Simulation summary

clean (110)-oriented InAs surface, reaction Sb (adatom) + As (top layer) → Sb (top layer) + As (adatom) (an adatom's exchange into the top layer), 1.57 nm² simulation cell by r²SCAN+rVV10 -> net Bader charge of the reacting As atom at the saddle point -0.61 e, net Bader charge of the reacting Sb atom at the saddle point -0.12 e